First-principles data

ZnAlPS [R3m]
functional: r2SCAN
calculated density: 3.22 g/cm3
energy relative to competing phases: -8 meV per atom
E_coh: 3.72 eV per atom

ordered Hf₀.₂₅Ti₀.₇₅N [Cmmm]
functional: PBEsol
calculated density: 7.95 g/cm3
energy relative to competing phases: 31 meV per atom
density of states at the Fermi level: 0.41 per eV per atom

BiTeO4 [Cc]
functional: r2SCAN
calculated density: 7.92 g/cm3
energy relative to competing phases: -19 meV per atom
E_coh: 3.87 eV per atom

Cd5SeS4 [Cmc21]
functional: r²SCAN+rVV10
calculated density: 4.98 g/cm3
energy relative to competing phases: 2 meV per atom
E_coh: 2.94 eV per atom

Y₂Co [C2/m]
functional: r2SCAN
calculated density: 5.24 g/cm3
energy relative to competing phases: 26 meV per atom
E_coh: 4.37 eV per atom
density of states at the Fermi level: 0.60 per eV per atom

Pt₁₁SeS₂₄ [R3̄], non-spin-polarized
functional: rev-vdW-DF2
calculated density: 7.47 g/cm3

Mn3FeS6 [P1]
functional: r²SCAN+rVV10
calculated density: 3.54 g/cm3
energy relative to competing phases: 135 meV per atom
E_coh: 4.10 eV per atom

Zr₅Ge₄ [P6₃/mcm]
functional: r2SCAN
calculated density: 7.22 g/cm3
energy relative to competing phases: 36 meV per atom
E_coh: 5.77 eV per atom
density of states at the Fermi level: 0.42 per eV per atom

Y₂IrAl₈ [P4/mmm]
functional: r2SCAN
calculated density: 4.79 g/cm3
energy relative to competing phases: 25 meV per atom
E_coh: 4.61 eV per atom
density of states at the Fermi level: 0.26 per eV per atom

Hf2ZrSnN [Cmcm]
functional: r2SCAN
calculated density: 10.85 g/cm3
energy relative to competing phases: 49 meV per atom
E_coh: 6.34 eV per atom
density of states at the Fermi level: 0.46 per eV per atom

Cu2ZnGeTe3S [Cm]
functional: r²SCAN+rVV10
calculated density: 5.78 g/cm3
energy relative to competing phases: 61 meV per atom
E_coh: 3.34 eV per atom
density of states at the Fermi level: 0.01 per eV per atom

Zr₂Se [Pnnm]
functional: r2SCAN
calculated density: 7.14 g/cm3
energy relative to competing phases: -14 meV per atom
E_coh: 5.69 eV per atom
density of states at the Fermi level: 0.60 per eV per atom